{"compound": "S segregated at the Σ9 (221)[11̄0] symmetric tilt grain boundary in fcc Rh", "system": "Rh-site substitution at the loosest site, GB area per solute 0.87 nm²", "method": "r²SCAN", "remark": "this method missed its lab check", "segregation energy ΔE_seg from a bulk Rh substitutional site (negative if bound) [eV]": -0.90}